First-principles data

| Formula | Symmetry | System | Method | Result |
|---|---|---|---|---|
| orthorhombic Rb2Li2HfSe4 | C222 | - | r²SCAN | density 4.17 g/cc; cohesion energy 3.86 eV atom⁻¹ |
| tetragonal SrNiN | P42/mmc | - | r²SCAN | density 5.36 g/cc; cohesion energy 4.38 eV atom⁻¹ |
| hexagonal RbZnSb | P63/mmc | - | r²SCAN+rVV10 | density 4.59 g/cc; decomposition energy (negative if stable) -95 meV atom⁻¹; cohesion energy 2.26 eV atom⁻¹ |
| monoclinic LuIn5P6S24 | C2 | nonmagnetic calculation | r²SCAN+rVV10 | density 3.25 g/cc; cohesion energy 3.71 eV atom⁻¹ |
| rhombohedral Tl2(C3H6)(B12H12) | R3 | - | r²SCAN+rVV10 | density 3.01 g/cc; cohesion energy 4.33 eV atom⁻¹ |
| monoclinic In5Sb | C2/m | - | r²SCAN+rVV10 | density 7.30 g/cc; cohesion energy 2.69 eV atom⁻¹; electronic density of states at the Fermi level N(E_F) 0.413 per eV per atom |
| orthorhombic ordered LuMg0.5Cd1.5 | Pmm2 | - | r²SCAN+rVV10 | density 8.57 g/cc; decomposition energy (negative if stable) 57 meV atom⁻¹; cohesion energy 2.74 eV atom⁻¹; electronic density of states at the Fermi level N(E_F) 0.62 per eV per atom |
| Y2Ag2Au | I4/mmm | - | r²SCAN | density 8.93 g/cc; decomposition energy (negative if stable) 36 meV atom⁻¹; cohesion energy 4.02 eV atom⁻¹; electronic density of states at the Fermi level N(E_F) 0.54 per eV per atom |
| orthorhombic YAlC | Cmcm | - | r²SCAN+rVV10 | density 4.35 g/cc; cohesion energy 5.79 eV atom⁻¹; electronic density of states at the Fermi level N(E_F) 0.123 per eV per atom |
| TlFeSe2 | C2/m | - | r²SCAN | density 6.38 g/cc; cohesion energy 3.44 eV atom⁻¹ |
| hexagonal CsNb2ReSe6 | P-6 | - | r²SCAN+rVV10 | density 5.89 g/cc; cohesion energy 4.89 eV atom⁻¹ |
| tetragonal ordered K0.5Li0.5AlS2 | I-4 | - | GGA-PBEsol | density 2.14 g/cc |